First-principles data

Compound & Case & Method & Remark & Nuclear quadrupole coupling constant C_Q of ¹⁷O [MHz] \\
\hline
a-InGaZnO4 obtained at a quenching rate of 270 K ps⁻¹ & O atom (bonded to 3 In and 1 Ga at 1.87 to 2.53 Å), quenched sample no. 2, free of defects & LAK on r²SCAN geometries & such values missed their lab check; a learned potential made the glass & 2.86 \\